At the PET-OMat-S (machine-learned potential) level, a (001) slab of Mg5MnPt6 (Immm) (6.2-Å-thick slab) shows a surface energy σ of 1.3 J m⁻².